First-principles data

We ran r²SCAN on LaPt6B2 (space group P6/mmm) and found that its average Bader charge of La is 1.76 e, its average Bader charge of Pt is -0.46 e and its average Bader charge of B is 0.49 e.

We ran r²SCAN on Ni₅BaSi₃ (space group No. 63) and found that its average Bader charge of Ba is 1.21 e, its average Bader charge of Ni is -0.35 e and its average Bader charge of Si is 0.18 e.